Calculations on the reaction O-H* + MoO2Cl2 → O-MoO2Cl* + HCl at a full inhibitor layer of bis(dimethylamino)dimethylsilane (bound by SiMe2(NMe2)2 + H* → SiC4H12N* + C2H7N; 1.7 per nm²), less one molecule per cell, on amorphous HfO2 with 6.7 OH per nm² (1.19 nm² cell, gas at 10 Pa) with transition-state theory on HSE06-D3(BJ)//r2SCAN+rVV10 (remark: not checked against measurements; one patch of a glass that a learned potential made; with estimated vibrations) yield an Arrhenius activation energy for product desorption into the gas phase at 400 °C of 0.49 eV and a log10 k in s⁻¹ for the product desorption step at 400 °C of 12.0.